Simulation summary

MoVSeTe3 in P3m1, Br_Te (site 1 of 3), sublattice concentration 1/12 by r2SCAN+D3(BJ) (remark: doubtful: the average over energy may be far from the value at the Fermi level itself, and can even change the other way) -> DOS within ~0.4 eV of E_F 0.469 states/eV per atom
SnGe7 in Amm2, As_Ge (site 2 of 5), dopant: As, 7.14% by PBE -> DOS within ~0.4 eV of E_F 0.161 states/eV per atom
ThTiB4 in Cmmm, neutral B vacancy (site 1 of 3), 24-atom cell by PBEsol -> DOS within ~0.4 eV of E_F 0.388 states/eV per atom
B2 cobalt monoaluminide by PBEsol -> DOS within ~0.4 eV of E_F 0.426 states/eV per atom
LaRu2Al2B in P4/mmm, Co substituting for Ru, 1 in 8 by rev-vdW-DF2 -> DOS within ~0.4 eV of E_F 0.427 states/eV per atom
Heusler TiRu2Al, Ga_Al, sublattice concentration 1/8 by r2SCAN (remark: doubtful) -> DOS within ~0.4 eV of E_F 0.708 states/eV per atom
InAl5As6 in P-3m1, Pb substituting for Al (site 2 of 3), 20% Pb by MS2 -> DOS within ~0.4 eV of E_F 0.322 states/eV per atom
HfMoC2 in P-3m1, Na_Hf, sublattice concentration 1/9 by r2SCAN -> DOS within ~0.4 eV of E_F 0.330 states/eV per atom
NbMoB4 in Pmmm, Cl_B (site 1 of 2), sublattice concentration 1/16 by PBEsol -> DOS within ~0.4 eV of E_F 0.388 states/eV per atom
Li2GaPTe in P4/mmm, Sn_P, sublattice concentration 1/5 by PBE (remark: doubtful) -> DOS within ~0.4 eV of E_F 0.281 states/eV per atom
Sn5Ge3Si2 in Cm, In_Sn (next to 4 Sn), sublattice concentration 1/15 by PBEsol -> DOS within ~0.4 eV of E_F 0.149 states/eV per atom
Ti8CN7 in Cmmm, P_N (site 1 of 3), dopant: P, 7.14% by PBE -> DOS within ~0.4 eV of E_F 0.416 states/eV per atom
ZrTi3Si4 in Pm by r2SCAN -> DOS within ~0.4 eV of E_F 0.350 states/eV per atom
Hf2IrPtSi2 in Pmc21, Au substituting for Pt, 1 in 4 by revTPSS -> DOS within ~0.4 eV of E_F 0.419 states/eV per atom
Ni4GaAl3 in P4/mmm, In_Al (site 1 of 2), dopant: In, 8.33% by PBEsol -> DOS within ~0.4 eV of E_F 0.436 states/eV per atom
In2NP in P3m1 by PBEsol -> DOS within ~0.4 eV of E_F 0.120 states/eV per atom
nickel monoaluminide (NiAl) in R-3m by r2SCAN -> DOS within ~0.4 eV of E_F 0.456 states/eV per atom
Ta2Nb3VN6 in P3 by SCAN -> DOS within ~0.4 eV of E_F 0.185 states/eV per atom, enthalpy of mixing ΔH_mix from the P-6 end members Ta5VN6 and Nb5VN6 2.685 meV/atom
Co2Al in P-3m1, V_Co⁰ (next to 8 Co), 36-atom host supercell by LDA -> DOS within ~0.4 eV of E_F 1.062 states/eV per atom, spin polarisation near the Fermi level -45.57 %, total magnetization of the cell 16.82 μ_B, maximum local spin moment 1.570 μ_B
Re2RuB2 in P4/mbm, W_Re, dopant: W, 12.5% by TPSS -> DOS within ~0.4 eV of E_F 0.559 states/eV per atom
Si6C5Ge in Pmm2, B_C (site 3 of 3), dopant: B, 20% by r2SCAN -> DOS within ~0.4 eV of E_F 0.052 states/eV per atom
Pd6Si2Ge in P-6 by PBEsol -> DOS within ~0.4 eV of E_F 0.222 states/eV per atom, G_Hill 52.48 GPa, E_Hill 144.1 GPa, maximum phonon frequency at Γ (simulation cell) 370.6 cm^-1, enthalpy of mixing ΔH_mix from the P-62m end members Pd2Si and Pd2Ge -13.75 meV/atom
PtZn2 in Fm-3m by r2SCAN -> DOS within ~0.4 eV of E_F 0.296 states/eV per atom
Cu4SeTe3 in P-6m2 by PBE -> DOS within ~0.4 eV of E_F 0.494 states/eV per atom